CsZr3F13 (space group R-3m) / r2SCAN+rVV10 / E_form: -3.97 eV/atom
TaNF2 (space group Pbca) / r2SCAN+rVV10 / E_form: -2.61 eV/atom
Cu2RhTiO6 (space group P-1) / r²SCAN / E_form: -1.52 eV/atom
Sc2WO6 (space group P-31m) / r²SCAN / E_form: -3.10 eV/atom
PdScTe3 (space group R-3m) / r2SCAN+rVV10 / E_form: -0.87 eV/atom
WTeSe (space group Cm) / r2SCAN+rVV10 / E_form: -0.33 eV/atom
Ba3B19O7 (space group Pmn21) / r²SCAN / E_form: -1.38 eV/atom
elemental tin (space group I4/mmm), treated as non-magnetic / r²SCAN / E_form: 0.15 eV/atom [experimental value: Sn (grey, Fd-3m): formation enthalpy = -2.1 kJ/mol (relative to white Sn)]
SrCrCoPdP3 (space group P4mm) / r²SCAN / E_form: -0.52 eV/atom
BaAlO2(O2) (space group P1) / r²SCAN / E_form: -2.43 eV/atom
Rb3CdO2(NO3) (space group C2/c) / r²SCAN / E_form: -1.10 eV/atom
hafnium(IV) oxide (space group P21/m) / r2SCAN+U / E_form: -3.87 eV/atom [experimental value: HfO2 (phase not stated): formation enthalpy = -1110 kJ/mol]
Ti2MoCr (space group C2/m) / r²SCAN / E_form: -0.04 eV/atom
Bi2Cu2Se5 (space group P-3m1) / r2SCAN+rVV10 / E_form: -0.31 eV/atom
BaMnTaO5 (space group Pnma) / r2SCAN+U / E_form: -2.90 eV/atom
YCuNiS4 (space group Pc) / r2SCAN+rVV10 / E_form: -1.07 eV/atom